Computed values

r2SCAN run on Ba2GaS5Sb [Pnma] finished: r2SCAN-calculated ε_inf = 5.62
G₀W₀@r2SCAN, before the exciton run on BaGa2S6Si [P1] finished: theoretical fundamental gap from G0W0 without electron–hole interaction = 4.50 eV
r2SCAN+rVV10 run on Br4Cu2Hg [I-42m] finished: average volume per atom = 26.3 Å3/atom
r2SCAN run on As2GaK2Na [Ibam] finished: net magnetization = 0.00 μ_B/atom
r2SCAN+rVV10 run on OSb2Se2 [C2/m], (60-1) surface finished: specific surface energy = 0.31 J/m²
r2SCAN+DMFT at 600 K with U = 4.3 eV, J = 0.62 eV and a fixed double counting run on Fe4LaSb12 [Im-3], u: 4.3, j: 0.62, double counting: fixed, bands: r2scan, kelvin: 600 finished: smaller of the magnetic-ion shares of the valence and conduction band edge states in DMFT, taken as 0 when no gap exists or a wide band sets it = 0.00 %
r2SCAN0 run on tellurium pentoxide [P21] finished: ΔHf = -0.95 eV atom⁻¹
r2SCAN run on Ni4O9Ta2 [P-3c1] finished: B0 = 195 GPa